Simulation summary

1. amorphous HfO2 surface bearing 6.7 OH groups per nm², reaction O-H* + Hf(NO3)4 → O-Hf(NO3)3* + HNO3 at a full inhibitor layer of (dimethylamino)trimethylsilane (bound by SiMe3(NMe2) + H* → SiC3H9* + C2H7N; 2.5 per nm²), less one molecule per cell,, surface cell area 1.19 nm², p = 10 Pa: transition-state theory on HSE06-D3(BJ)//r2SCAN+rVV10 (remark: not checked against measurements; from a constrained structure, not a true saddle; one patch of a glass that a learned potential made; the true top may be higher; with estimated vibrations) log10 of the net rate per site in s⁻¹ at 150 °C, for this reaction in the absence of competing ones -3.1, log10 of the net rate per site in s⁻¹ at 250 °C, for this reaction in the absence of competing ones 0.1, log10 of the net rate per site in s⁻¹ at 350 °C, for this reaction in the absence of competing ones 0.7
2. α-cristobalite SiO2(101) surface with 4.9 OCH3 groups per nm², reaction C-H* + RuO4 → C-(RuO4·H)*, surface cell area 1.63 nm², p = 10 Pa: transition-state theory on rev-vdW-DF2//r2SCAN+rVV10 (remark: this method missed its lab check on sticking probabilities) log10 of the net rate per site in s⁻¹ at 150 °C, for this reaction in the absence of competing ones -6.6, log10 of the net rate per site in s⁻¹ at 250 °C, for this reaction in the absence of competing ones -5.5, log10 of the net rate per site in s⁻¹ at 350 °C, for this reaction in the absence of competing ones -4.7, log10 of the net rate per site in s⁻¹ at 450 °C, for this reaction in the absence of competing ones -5.1
3. amorphous Ta2O5 with 4.7 OH per nm², carrying the product of O-H* + MoO2(acac)2 → O-MoO2(acac)* + Hacac, reaction MoO2(acac)* + H2 → MoHO(OH)(acac)*, 1.27 nm² cell, gas at 10 Pa: transition-state theory on HSE06-D3(BJ)//r2SCAN+rVV10 (remark: not checked against measurements; one patch of a glass that a learned potential made; the precursor's own reaction is doubtful; the product can fall back, so it assumes a further step that takes 1 s; the reference surface relaxed to a lower form; the slab has a lower form; with estimated vibrations) log10 of the net rate per site in s⁻¹ at 150 °C, for this reaction in the absence of competing ones -21.1, log10 of the net rate per site in s⁻¹ at 250 °C, for this reaction in the absence of competing ones -19.2, log10 of the net rate per site in s⁻¹ at 350 °C, for this reaction in the absence of competing ones -18.0, log10 of the net rate per site in s⁻¹ at 450 °C, for this reaction in the absence of competing ones -17.0
4. amorphous Si3N4 with 4.3 NH2 and 4.3 NH per nm², reaction [C2H4S2]H* + Hf(NMe2)4 → [C2H4S2]Hf(NMe2)3* + HNMe2 (Hf(NMe2)4 = tetrakis(dimethylamido)hafnium) at a full inhibitor layer of 1,2-ethanedithiol (bound by ethanedithiol + NH2* → C2H5S2* + NH3; 3.4 per nm²), less one molecule per cell,, 1.16 nm² cell, gas at 10 Pa: transition-state theory on r2SCAN+rVV10 (remark: not checked against measurements; its edge-sharing tetrahedra may be unusually reactive; one patch of a glass that a learned potential made; the reference layer relaxed to a lower form; the slab has a lower form; with estimated vibrations) log10 of the net rate per site in s⁻¹ at 150 °C, for this reaction in the absence of competing ones 4.1, log10 of the net rate per site in s⁻¹ at 250 °C, for this reaction in the absence of competing ones 3.3, log10 of the net rate per site in s⁻¹ at 350 °C, for this reaction in the absence of competing ones 2.3
5. amorphous MoO3 with 4.1 OH/nm² (model of the native oxide on Mo), reaction Mo(C6H6)2 → Mo(C6H6)* + C6H6, surface cell area 1.46 nm², p = 10 Pa: transition-state theory on optB88-vdW//r2SCAN+rVV10 (remark: r2SCAN+rVV10 missed its lab check on sticking probabilities; a higher saddle may lie on the way; a lower path may exist; a structure isn't fully relaxed; from a constrained structure, not a true saddle; its electronic state is in doubt; one patch of a glass that a learned potential made; other bonds change too; the path was followed in a higher electronic state; with estimated vibrations) log10 of the net rate per site in s⁻¹ at 150 °C, for this reaction in the absence of competing ones 3.0, log10 of the net rate per site in s⁻¹ at 250 °C, for this reaction in the absence of competing ones 4.1, log10 of the net rate per site in s⁻¹ at 350 °C, for this reaction in the absence of competing ones 4.1, log10 of the net rate per site in s⁻¹ at 450 °C, for this reaction in the absence of competing ones 4.1
6. (2×1)-O/Mo(110) with 1/2 ML of O at 3-fold sites, reaction [C4H9S]* + Hf(NMe2)4 → NMe2* + [C4H9S]Hf(NMe2)3 (Hf(NMe2)4 = tetrakis(dimethylamido)hafnium) at a full inhibitor layer of butanethiol (bound by BuSH → C4H9S* + ½ H2; 5.0 per nm²), less one molecule per cell,, surface cell area 1.82 nm², p = 10 Pa: transition-state theory on rev-vdW-DF2//r2SCAN+rVV10 (remark: not checked against measurements; a higher saddle may lie on the way; an inhibitor lifts off the surface, over an unknown barrier; from a constrained structure, not a true saddle; the reference layer relaxed to a lower form; the separated products may be too high; with estimated vibrations) log10 of the net rate per site in s⁻¹ at 150 °C, for this reaction in the absence of competing ones -40.8, log10 of the net rate per site in s⁻¹ at 250 °C, for this reaction in the absence of competing ones -34.4, log10 of the net rate per site in s⁻¹ at 350 °C, for this reaction in the absence of competing ones -30.1
7. clean (110) surface of tungsten, reaction [C4H9S]* + Mo(NtBu)2(NMe2)2 → NMe2* + [C4H9S]Mo(NtBu)2(NMe2) (Mo(NtBu)2(NMe2)2 = bis(tert-butylimido)bis(dimethylamido)molybdenum) at a full inhibitor layer of butanethiol (bound by BuSH → C4H9S* + ½ H2; 6.1 per nm²), less one molecule per cell,, surface cell area 1.48 nm², p = 10 Pa: transition-state theory on rev-vdW-DF2//r2SCAN+rVV10 (remark: not checked against measurements; from a constrained structure, not a true saddle; the final products' energy is unknown; the reference layer relaxed to a lower form; with estimated vibrations) log10 of the net rate per site in s⁻¹ at 150 °C, for this reaction in the absence of competing ones -92.1, log10 of the net rate per site in s⁻¹ at 250 °C, for this reaction in the absence of competing ones -75.7, log10 of the net rate per site in s⁻¹ at 350 °C, for this reaction in the absence of competing ones -64.6
8. hydroxylated rutile SnO2(110), with 4.7 terminal OH and 4.7 bridging OH per nm², reaction O-H* + RuO4 → O-RuO3(OH)*, 1.29 nm² cell, gas at 10 Pa: transition-state theory on ωB97M-V//r2SCAN+rVV10 (remark: r2SCAN+rVV10 missed its lab check on sticking probabilities; includes a surface proton's move; its electronic state is in doubt; sensitive to the slab's thickness; the product can fall back, so it assumes a further step that takes 1 s; the product is barely a minimum) log10 of the net rate per site in s⁻¹ at 150 °C, for this reaction in the absence of competing ones -22.9, log10 of the net rate per site in s⁻¹ at 250 °C, for this reaction in the absence of competing ones -21.0, log10 of the net rate per site in s⁻¹ at 350 °C, for this reaction in the absence of competing ones -19.7, log10 of the net rate per site in s⁻¹ at 450 °C, for this reaction in the absence of competing ones -18.7
9. bare Cu(111), reaction Ru(EtCp)(NC4H4) → C11H12NRu* + H* (by C-H scission; Ru(EtCp)(NC4H4) = (ethylcyclopentadienyl)(pyrrolyl)ruthenium) at a full inhibitor layer of butanethiol (bound by BuSH → C4H9S* + ½ H2; 6.1 per nm²), 1.48 nm² cell, gas at 10 Pa: transition-state theory on rev-vdW-DF2//r2SCAN+rVV10 (remark: not checked against measurements; a surface atom is drawn up, over an unknown barrier; from a constrained structure, not a true saddle; the final products' energy is unknown; with estimated vibrations) log10 of the net rate per site in s⁻¹ at 150 °C, for this reaction in the absence of competing ones -50.5, log10 of the net rate per site in s⁻¹ at 250 °C, for this reaction in the absence of competing ones -41.0, log10 of the net rate per site in s⁻¹ at 350 °C, for this reaction in the absence of competing ones -34.4
10. clean TiN (100) facet, reaction [C4H11Si]* + Ru(tmm)(CO)3 → [C4H11Si]Ru(tmm)(CO)2* + CO (Ru(tmm)(CO)3 = tricarbonyl(trimethylenemethane)ruthenium) at a full inhibitor layer of butylsilane (bound by SiH3(nBu) → SiC4H11* + ½ H2; 5.6 per nm²), less one molecule per cell,, surface cell area 1.78 nm², p = 10 Pa: transition-state theory on r2SCAN+rVV10 (remark: not checked against measurements; from a constrained structure, not a true saddle; the final products' energy is unknown; with estimated vibrations) log10 of the net rate per site in s⁻¹ at 150 °C, for this reaction in the absence of competing ones -51.0, log10 of the net rate per site in s⁻¹ at 250 °C, for this reaction in the absence of competing ones -41.7, log10 of the net rate per site in s⁻¹ at 350 °C, for this reaction in the absence of competing ones -35.4
11. clean (0001) surface of ruthenium, reaction NiCp2 → Ni(C5H5)* + C5H5* (NiCp2 = bis(cyclopentadienyl)nickel) at a full inhibitor layer of aniline (bound by aniline → C6H6N* + ½ H2; 1.9 per nm²), less one molecule per cell,, surface cell area 1.57 nm², p = 10 Pa: transition-state theory on r2SCAN+rVV10 (remark: not checked against measurements; a higher saddle may lie on the way; from a constrained structure, not a true saddle; with estimated vibrations) log10 of the net rate per site in s⁻¹ at 150 °C, for this reaction in the absence of competing ones 4.3, log10 of the net rate per site in s⁻¹ at 250 °C, for this reaction in the absence of competing ones 4.2, log10 of the net rate per site in s⁻¹ at 350 °C, for this reaction in the absence of competing ones 4.2
12. amorphous RuO2 film on Ru(0001) bearing 3.8 OH/nm² (model of the native oxide on Ru), reaction O-H* + Zr(NMe2)4 → O-Zr(NMe2)3* + HNMe2 (Zr(NMe2)4 = tetrakis(dimethylamido)zirconium), surface cell area 1.57 nm², p = 10 Pa: transition-state theory on optB88-vdW//r2SCAN+rVV10 (remark: r2SCAN+rVV10 missed its lab check on sticking probabilities; includes a change of the surface's moments; includes a rearrangement of the surface; its electronic state is in doubt; one patch of a glass that a learned potential made) log10 of the net rate per site in s⁻¹ at 150 °C, for this reaction in the absence of competing ones 4.2, log10 of the net rate per site in s⁻¹ at 250 °C, for this reaction in the absence of competing ones 4.1, log10 of the net rate per site in s⁻¹ at 350 °C, for this reaction in the absence of competing ones 4.1, log10 of the net rate per site in s⁻¹ at 450 °C, for this reaction in the absence of competing ones 4.1
13. hydroxylated wurtzite ZnO(0001), with 5.6 bridging OH per nm², reaction Hf(NMe2)4 → Hf(NMe2)3* + NMe2* (Hf(NMe2)4 = tetrakis(dimethylamido)hafnium) at a full inhibitor layer of aniline (bound by aniline + OH* → C6H6N* + H2O; 4.9 per nm²), less one molecule per cell,, 1.44 nm² cell, gas at 10 Pa: transition-state theory on rev-vdW-DF2//r2SCAN+rVV10 (remark: not checked against measurements; from a constrained structure, not a true saddle; the final products' energy is unknown; the polar slab has an unscreened field; with estimated vibrations) log10 of the net rate per site in s⁻¹ at 150 °C, for this reaction in the absence of competing ones -51.4, log10 of the net rate per site in s⁻¹ at 250 °C, for this reaction in the absence of competing ones -43.0, log10 of the net rate per site in s⁻¹ at 350 °C, for this reaction in the absence of competing ones -37.3
14. amorphous Al2O3 surface bearing 7.2 OH groups per nm², reaction O-H* + MoO2(acac)2 → O-MoO2(acac)* + Hacac (MoO2(acac)2 = bis(acetylacetonato)dioxomolybdenum) at a full inhibitor layer of (dimethylamino)trimethylsilane (bound by SiMe3(NMe2) + H* → SiC3H9* + C2H7N; 2.7 per nm²), less one molecule per cell,, surface cell area 1.11 nm², p = 10 Pa: transition-state theory on rev-vdW-DF2//r2SCAN+rVV10 (remark: not checked against measurements; crowded by its periodic images; one patch of a glass that a learned potential made; the slab has a lower form; with estimated vibrations) log10 of the net rate per site in s⁻¹ at 150 °C, for this reaction in the absence of competing ones 0.2, log10 of the net rate per site in s⁻¹ at 250 °C, for this reaction in the absence of competing ones -0.6, log10 of the net rate per site in s⁻¹ at 350 °C, for this reaction in the absence of competing ones -1.1
15. clean germanium (100) surface with p(2×2) ordering of buckled dimers, reaction Ge2H6 → GeH2(GeH3)* + H*, surface cell area 1.28 nm², p = 10 Pa: transition-state theory on rev-vdW-DF2//r2SCAN+rVV10 (remark: this method missed its lab check on sticking probabilities; a lower path may exist; the product can fall back, so it assumes a further step that takes 1 s) log10 of the net rate per site in s⁻¹ at 150 °C, for this reaction in the absence of competing ones 0.2, log10 of the net rate per site in s⁻¹ at 250 °C, for this reaction in the absence of competing ones -0.3, log10 of the net rate per site in s⁻¹ at 350 °C, for this reaction in the absence of competing ones -2.0, log10 of the net rate per site in s⁻¹ at 450 °C, for this reaction in the absence of competing ones -3.4
16. bare cubic TaN(100), distorted, reaction Hf(NMe2)4 → C8H23HfN4* + H* (by C-H scission, on the surface's metal atoms; Hf(NMe2)4 = tetrakis(dimethylamido)hafnium), 1.54 nm² cell, gas at 10 Pa: transition-state theory on r2SCAN+rVV10 (remark: this method missed its lab check on sticking probabilities; a structure isn't fully relaxed; assumes that the H is carried off; includes a rearrangement of the surface; the ideal slab's distortion is peculiar to this cell) log10 of the net rate per site in s⁻¹ at 150 °C, for this reaction in the absence of competing ones 1.6, log10 of the net rate per site in s⁻¹ at 250 °C, for this reaction in the absence of competing ones 3.4, log10 of the net rate per site in s⁻¹ at 350 °C, for this reaction in the absence of competing ones 4.0, log10 of the net rate per site in s⁻¹ at 450 °C, for this reaction in the absence of competing ones 4.0
17. clean WC(0001) (W-terminated), reaction HfCl4 → HfCl3* + Cl* at a full inhibitor layer of aniline (bound by aniline → C6H6N* + ½ H2; 3.4 per nm²), less one molecule per cell,, surface cell area 0.88 nm², p = 10 Pa: transition-state theory on rev-vdW-DF2//r2SCAN+rVV10 (remark: not checked against measurements; from a constrained structure, not a true saddle; the layer has a lower form; with estimated vibrations) log10 of the net rate per site in s⁻¹ at 150 °C, for this reaction in the absence of competing ones 4.2, log10 of the net rate per site in s⁻¹ at 250 °C, for this reaction in the absence of competing ones 4.1, log10 of the net rate per site in s⁻¹ at 350 °C, for this reaction in the absence of competing ones 3.9
18. amorphous TiO2 with 4.1 OH/nm² after O-H* + Ru(cymene)(chd) → O-Ru(cymene)(chd·H)*, reaction Ru(cymene)(chd·H)* + H2 → Ru(chd·H)(H2)* + cymene (with the co-reactant's H-H bond parted), surface cell area 1.46 nm², p = 10 Pa: transition-state theory on rev-vdW-DF2//r2SCAN+rVV10 (remark: not checked against measurements; a lower path may exist; an approximate top, which may be no true saddle; one patch of a glass that a learned potential made; with estimated vibrations) log10 of the net rate per site in s⁻¹ at 150 °C, for this reaction in the absence of competing ones -16.9, log10 of the net rate per site in s⁻¹ at 250 °C, for this reaction in the absence of competing ones -13.0, log10 of the net rate per site in s⁻¹ at 350 °C, for this reaction in the absence of competing ones -10.4, log10 of the net rate per site in s⁻¹ at 450 °C, for this reaction in the absence of competing ones -8.5